Calculated properties

Crystal & Symmetry & Functional & Energy of mixing ΔE_mix (reference states: CaPd₂Si₂ and CaAu₂Si₂, both in space group I4/mmm) [meV atom⁻¹] \\
\hline
CaPdAuSi₂ & F222 & PET-MAD-S 1.6 (machine-learned potential) & -8.711 \\